Simulation summary

Crystal; Space group; Functional; Resistivity–mean free path product along the worst axis [×10⁻¹⁶ Ω m²]
NbIrPd; #63; r²SCAN; 38.2